| formula | space group | case | theory | remark | result |
|---|---|---|---|---|---|
| oxygen vacancy near the a-ZrO2/a-Al2O3 interface | - | distance to interface 2 = 0.3 Å, in a-Al2O3, nearest neighbors 1 × Al, 2 × Zr | HISS | one site in one model; a metastable level in HSE06; the same calculation in HSE06 missed its lab check | transition level above valence band of amorphous ZrO2 (+1/0) 4.04 eV |
| Si2H6* dissociation to 2 SiH3* on Mo(110) pre-covered with 8.0 O atoms/nm² | - | slab area 1.12 × 10⁻¹⁴ cm² per cell | RPBE//rev-vdW-DF2 | not checked against measurements; the layer rearranges into a higher form than its reference, and a lower one may exist; an adsorbate has partly split; an adsorbed state may be short-lived; it may split as it lands | reaction energy (each species adsorbed separately) -0.44 eV |
| an isolated pair of neutral Ni and Ga atoms | - | lowest electronic state found, relative to the separate atoms | scalar-relativistic MP2 | not checked against measurements; far from CCSD(T), as second order isn't enough | interaction energy (1.4 Å apart) 9.482 eV; interaction energy (1.5 Å apart) 4.024 eV; interaction energy (1.6 Å apart) 0.587 eV; interaction energy (1.8 Å apart) -2.796 eV; interaction energy (2 Å apart) -3.774 eV |
| B2 IrAl | Pm-3m | - | r2SCAN | not checked against measurements | electron-phonon coupling constant λ 0.0957; transport electron-phonon coupling constant λ_tr 0.0638; logarithmic average phonon energy ω_log 16.1 meV |
| SiClI3 adsorbed on Si-terminated hexagonal MoSi2(10-11) | - | - | rev-vdW-DF2 | this method missed its lab check | adsorption energy (negative if bound) -0.72 eV; formation energy (against HCl(g), SiH4(g), HI(g) and H2(g)) -3.47 eV |
| near-interface N vacancy in SiO2/Si3N4 | - | site in the amorphous Si3N4 film, 6.2 Å off interface 2, CN = 3 (Si) | r2SCAN | one site in one model; not converged with the cell's size; the same calculation in HSE06 missed its lab check | effective correlation energy U (charge -3) 1.08 eV |
| Cl substituting for Si at the coincidence interface of tetragonal WSi2(110) with Ti-terminated TiN(111) | - | substituting for Si 1.1 Å from the interface plane, one solute atom per 0.71 nm², matched at 4:9 surface cells, rotated by 0.2°, TiN strained by 1.2% and 0.4% | r2SCAN | not checked against measurements; an idealized interface, with no sites tried inside the TiN | segregation energy from a substitutional site in bulk WSi2 (negative if bound) -1.49 eV |
| O2 adsorbed on Ru/Si-terminated CsCl-type RuSi(110) precovered with 13.4 O per nm² | - | slab area 0.97 × 10⁻¹⁴ cm² per cell | RPBE//rev-vdW-DF2 | the same calculation in rev-vdW-DF2 missed its lab check on clean surfaces; the surface itself rearranges; the layer rearranges into a higher form than its reference, and a lower one may exist; an adsorbed state may be short-lived; it may split as it lands; the layer has a lower arrangement that the search missed; may include a further rebuilding of the surface | adsorption energy (negative if bound) -1.41 eV |
| amorphous Si3N4 with 4.3 F and 4.3 NH per nm² | - | etch step (*N)3SiF + H2O(g) → (*N)2SiF(OH) + *NH (H2O breaking the Si-N back bond), at the Si that starts bonded to F at 1.58, N at 1.73, N at 1.77 and N at 1.80 Å, whose 1.80 Å bond breaks, 1.16 nm² cell | rev-vdW-DF2//r2SCAN+rVV10 | not checked against measurements; one patch of a glass that a learned potential made; one site of one small amorphous model; the surface is metastable, as it has a lower form | adsorption energy before reaction (negative if bound) -0.58 eV |
| 4H-carborundum | - | Ta replacing C, 4H structure, tantalum off-center at the quasicubic carbon site, in the +1 charge state | HSE06 (partly with r2SCAN force constants) + T-matrix | not checked against measurements; the defect's scattering is probably a little low; a weak resonance can come from the cell's size; from a small supercell, whose images affect the defect strongly | resonant phonon-scattering frequency 3.5 THz |
| amorphous InGaZnO4 (cooled at 270 K/ps) | - | O atom (bonded to 2 Ga and 1 Zn; 2.82 Å from the defect) at interstitial H (charge -1; as H on metal; nearest metals Ga at 1.7 Å, In at 2.0 Å, In at 2.7 Å, Ga at 3.1 Å and Ga at 3.1 Å) | r2SCAN | not checked against measurements; a learned potential made the glass; usually not the lowest form at this charge; without the cell's charged background, about 0.2 eV higher per unit of positive charge; with the core hole its sign may differ | initial-state O 1s binding-energy shift (relative to its element's mean in the defect-free film) 0.10 eV; initial-state O 1s binding-energy shift (relative to the same atom without the defect) 0.03 eV |
| free-standing ZrO2 slab (parent phase: tetragonal P42/nmc, orientation: (101), cation layers: 5) | - | hkl in the 3.6 × 3.6 × 5.2 Å cell setting, 2×1 surface supercell, pristine surfaces | one-shot HSE06 on r2SCAN+rVV10 orbitals and geometries | not checked against measurements; the k-mesh can miss a band edge | electron affinity (from the bulk band edge, mean of both faces) 2.50 eV |